clean (110) facet of RuAl, ordered monolayer of the carboxylic acid C8H8O2 (R-COOH → RCOO* + ½ H2, R = benzyl) / BEEF-vdW on rev-vdW-DF2 geometries (remark: not checked against measurements; r2SCAN+rVV10's magnetism here may be an artefact; a small difference, which magnifies errors; at one density or more, a ring has leant over, and binds through its carbons) / reaction energy per added molecule (on going from 3.19 to 3.99 per nm², negative if favourable): -2.1 eV